With B2GP-PLYP-D3(BJ)//ωB97X-D3(BJ), we obtain for gaseous Ru(acac) (name: (acetylacetonato)ruthenium) (remark: a ground state's spin is unsure) an electronic energy of the quartet relative to the doublet of 0.08 eV.
With PBE0-D3(BJ)/SMD//B3LYP-D4, we obtain for the H2O2 + GeCl2(OH)(OGeH3) reaction yielding GeCl2(OH)(OOH) + GeH3(OH) in water (purely implicit solvation in pure water, undissociated molecules at 1 M) (remark: checked against only a few measurements) a Gibbs energy of reaction at 25 °C of 26.4 kJ/mol.
With rev-vdW-DF2 with spin-orbit coupling, we obtain for a 5-layer stack of BN in Ab Bc Ca Bc Cb stacking (sites lettered from the bottom, anions in capitals) (remark: not checked against measurements) a conduction band minimum relative to the vacuum above (at M) of -1.776 eV, a share of the conduction band minimum on layer 1 from the bottom of 5 %, a share of the conduction band minimum on layer 2 from the bottom of 18 %, a share of the conduction band minimum on layer 3 from the bottom of 50 %, a share of the conduction band minimum on layer 4 from the bottom of 21 % and a share of the conduction band minimum on layer 5 from the bottom of 6 %.
With r2SCAN on r2SCAN+rVV10 geometries, we obtain for an unsupported 2-cation-layer (111) slab cleaved from ferroelectric o-Hf0.5Zr0.5O2 (Pca21) (c-axis polarization, alternating hafnium and zirconium planes, uptake of 1 OH⁻ per 45 Å² on the positive face and as many H⁺ on the negative face) (remark: not checked against measurements; sensitive to the arrangement of H) a vacuum level at the polarization's positive face minus that at its negative face of 0.39 eV.